r²SCAN run on RuGe (Pm3̄m), (110) slab, 12.7 Å thick finished: mean distance to the nearest neighbour = 2.554 Å, distance between the film's outermost nuclei = 10.83 Å, shortest distance between two atoms = 2.493 Å
PBEsol run on CoNiGeSi (Pmn2₁), (010) slab, 15.8 Å thick finished: mean distance to the nearest neighbour = 2.293 Å, distance between the film's outermost nuclei = 15.01 Å, shortest distance between two atoms = 2.247 Å